DFT results

Crystal & System & Theory & Remark & Result \\
\hline
amorphous oxide with a metal composition of In:Ga:Zn = 5:1:6 & In atom (bonded to 7 O at 2.13 to 2.56 Å), defect-free, melt-quenched sample 1 & r2SCAN with semicore states & such values missed their lab check, which had only other elements; a learned potential made the glass & ¹¹⁵In NMR quadrupolar coupling parameter C_Q 267 MHz \\
amorphous In-Ga-O with In:Ga = 1:1 & In atom (bonded to 6 O; 3.44 Å from the defect) at an O vacancy holding one H (charge +1; as H on metal; the missing O was bonded to 2 In and 2 Ga; nearest metals In at 2.2 Å, Ga at 2.4 Å, Ga at 2.4 Å, In at 2.8 Å and Ga at 3.4 Å) & HSE06 on r2SCAN geometries & such values missed their lab check, which had only other elements; a learned potential made the glass & ¹¹⁵In NMR quadrupolar coupling parameter C_Q 191 MHz \\
low-density a-InGaZnO4 (ρ = 5.53 g/cm³) & In atom (bonded to 6 O; to 5 O without the defect; 1.72 Å from the defect) at an O vacancy (charge +2; the missing O was bonded to 3 In and 1 Ga; nearest metals In at 1.7 Å, Ga at 2.5 Å, In at 2.5 Å, In at 2.6 Å and Zn at 3.0 Å) & r2SCAN & such values missed their lab check, which had only other elements; a learned potential made the glass; includes a lasting rearrangement of the glass & ¹¹⁵In NMR quadrupolar coupling parameter C_Q -226 MHz; η (EFG) 0.38 \\
amorphous oxide with a metal composition of In:Ga:Zn = 2:1:1 & In atom (bonded to 6 O at 2.03 to 2.40 Å), defect-free, melt-quenched sample 4 & LAK on r2SCAN geometries & such values missed their lab check, which had only other elements; a learned potential made the glass & ¹¹⁵In NMR quadrupolar coupling parameter C_Q 302 MHz \\
amorphous In-Zn oxide (In:Zn = 1:3) & In atom (bonded to 5 O; to 6 O without the defect; 2.30 Å from the defect) at an O vacancy (charge +2; the missing O was bonded to 1 In and 4 Zn; nearest metals Zn at 2.0 Å, Zn at 2.0 Å, In at 2.3 Å, Zn at 2.8 Å and Zn at 2.9 Å) & LAK on r2SCAN geometries & such values missed their lab check, which had only other elements; a learned potential made the glass & ¹¹⁵In NMR quadrupolar coupling parameter C_Q 147 MHz \\
amorphous oxide with a metal composition of In:Ga:Zn = 3:2:1 & In atom (bonded to 6 O; 2.84 Å from the defect) at interstitial H (charge -1; as a hydroxyl; nearest metals Ga at 2.3 Å, Zn at 2.5 Å, Ga at 2.6 Å, In at 2.8 Å and In at 2.8 Å) & r2SCAN & such values missed their lab check, which had only other elements; a learned potential made the glass; metals trap two of the electrons, and in HSE06 such forms are almost never as stable as charge +1; includes a lasting rearrangement of the glass & ¹¹⁵In NMR quadrupolar coupling parameter C_Q 254 MHz; η (EFG) 0.63 \\
In2O3 (amorphous) & In atom (with a share of the trapped electrons; neighbours O at 2.07, 2.13, 2.14 and 2.40 Å; nearest metal In at 2.85 Å; 2.9 Å from the defect) at interstitial H (charge -1; as a hydroxyl; nearest metals In at 2.7 Å, In at 2.8 Å, In at 2.9 Å, In at 3.0 Å and In at 3.1 Å) & HSE06 on r2SCAN geometries & such values missed their lab check, which had only other elements; a learned potential made the glass; it may ionize in a larger cell; metals trap two of the electrons, and in HSE06 such forms are almost never as stable as charge +1 & ¹¹⁵In NMR quadrupolar coupling parameter C_Q 359 MHz; η (EFG) 0.34 \\
amorphous In-Ga-Zn oxide (In:Ga:Zn = 4:1:1) & In atom (bonded to 6 O; 3.83 Å from the defect) at an O vacancy holding one H (charge +1; as H on metal; the missing O was bonded to 2 In, 1 Ga and 1 Zn; nearest metals In at 2.1 Å, Ga at 2.1 Å, In at 2.2 Å, Zn at 2.4 Å and Zn at 3.4 Å) & r2SCAN & such values missed their lab check, which had only other elements; a learned potential made the glass; the sign means little, as η is near 1 & ¹¹⁵In NMR quadrupolar coupling parameter C_Q 213 MHz; η (EFG) 0.97 \\
amorphous oxide with a metal composition of In:Ga:Zn = 3:1:2 & In atom (bonded to 5 O; 2.67 Å from the defect) at interstitial H (charge +1; as a hydroxyl; nearest metals In at 2.6 Å, In at 2.7 Å, In at 2.8 Å, Ga at 2.8 Å and In at 2.9 Å) & r2SCAN & such values missed their lab check, which had only other elements; a learned potential made the glass & ¹¹⁵In NMR quadrupolar coupling parameter C_Q 162 MHz; η (EFG) 0.49 \\
amorphous In-Ga-O with In:Ga = 3:1 & In atom (neighbours O at 2.13, 2.16, 2.17, 2.19 and 2.34 Å; H at 1.89 Å; nearest metal Ga at 3.24 Å; 1.89 Å from the defect) at interstitial H (charge -1; as H on metal; nearest metals In at 1.9 Å, In at 2.0 Å, Ga at 2.8 Å, Ga at 3.2 Å and In at 3.4 Å) & LAK on r2SCAN geometries & such values missed their lab check, which had only other elements; a learned potential made the glass; usually not the lowest form at this charge & ¹¹⁵In NMR quadrupolar coupling parameter C_Q 159 MHz; η (EFG) 0.47 \\
amorphous oxide with a metal composition of In:Ga:Zn = 4:2:3 & In atom (neighbours O at 2.09, 2.09, 2.12, 2.17 and 2.20 Å; nearest metal In at 3.05 Å; 2.41 Å from the defect) at interstitial H (charge +1; as a hydroxyl; nearest metals Zn at 2.4 Å, In at 2.4 Å, In at 2.7 Å, In at 2.8 Å and In at 3.0 Å) & HSE06 on r2SCAN geometries & such values missed their lab check, which had only other elements; a learned potential made the glass & ¹¹⁵In NMR quadrupolar coupling parameter C_Q 272 MHz; η (EFG) 0.28 \\
amorphous oxide with a metal composition of In:Ga:Zn = 3:1:1 & In atom (with a share of the trapped electrons; neighbours O at 2.21, 2.27, 2.40 and 2.50 Å; nearest metal Zn at 2.63 Å; 2.54 Å from the defect) at interstitial H (charge -1; as a hydroxyl; nearest metals In at 2.5 Å, Zn at 2.7 Å, In at 2.7 Å, In at 2.8 Å and Zn at 3.1 Å) & r2SCAN & such values missed their lab check, which had only other elements; a learned potential made the glass; it may ionize in a larger cell; metals trap two of the electrons, and in HSE06 such forms are almost never as stable as charge +1 & ¹¹⁵In NMR quadrupolar coupling parameter C_Q -333 MHz; η (EFG) 0.52 \\
amorphous oxide with a metal composition of In:Ga:Zn = 5:1:3 & In atom (bonded to 6 O; to 5 O without the defect; 3.40 Å from the defect) at interstitial H (charge -1; as H on metal; nearest metals In at 1.8 Å, Ga at 2.0 Å, Ga at 2.6 Å, Zn at 2.8 Å and In at 3.4 Å) & HSE06 on r2SCAN geometries & such values missed their lab check, which had only other elements; a learned potential made the glass; usually not the lowest form at this charge & ¹¹⁵In NMR quadrupolar coupling parameter C_Q 263 MHz \\
amorphous oxide with a metal composition of In:Ga:Zn = 10:1:1 & In atom (bonded to 5 O and 1 H; to 6 O without the defect; 2.20 Å from the defect) at interstitial H (charge -1; as H on metal; nearest metals In at 1.7 Å, In at 2.2 Å, Zn at 2.3 Å, Zn at 3.4 Å and In at 3.5 Å) & HSE06 on r2SCAN geometries & such values missed their lab check, which had only other elements; a learned potential made the glass; usually not the lowest form at this charge; includes a lasting rearrangement of the glass & ¹¹⁵In NMR quadrupolar coupling parameter C_Q -280 MHz \\
amorphous In-Ga-O with In:Ga = 2:1 & In atom (with a share of the trapped electrons; neighbours O at 2.11, 2.17, 2.33, 2.37 and 2.44 Å; nearest metal Ga at 2.60 Å; 2.51 Å from the defect) at interstitial H (charge -1; as a hydroxyl; nearest metals In at 2.4 Å, In at 2.5 Å, In at 2.6 Å, Ga at 2.8 Å and In at 3.1 Å) & r2SCAN & such values missed their lab check, which had only other elements; a learned potential made the glass; the structure isn't a minimum in HSE06; it may ionize in a larger cell; metals trap two of the electrons, and in HSE06 such forms are almost never as stable as charge +1 & ¹¹⁵In NMR quadrupolar coupling parameter C_Q 271 MHz; η (EFG) 0.39 \\
amorphous In-Ga oxide (In:Ga = 1:2) & In atom (with a share of the trapped electrons; neighbours O at 2.04, 2.11, 2.18 and 2.35 Å; nearest metal In at 2.94 Å; 2.14 Å from the defect) at an O vacancy (charge 0; the missing O was bonded to 4 In; nearest metals In at 1.9 Å, In at 2.1 Å, In at 2.2 Å, Ga at 3.3 Å and In at 3.6 Å) & LAK on r2SCAN geometries & such values missed their lab check, which had only other elements; a learned potential made the glass & ¹¹⁵In NMR quadrupolar coupling parameter C_Q -293 MHz; η (EFG) 0.50 \\